We ran RPBE on one Pd adatom at the A step of Co(0001), the step with a square microfacet and found that its d_NN(Co) at the step foot is 2.58 Å, its Bader partial charge at the base of the step is -0.31 e and its unsigned Hirshfeld atomic spin moment at the foot of the step is 0.34 Bohr magnetons.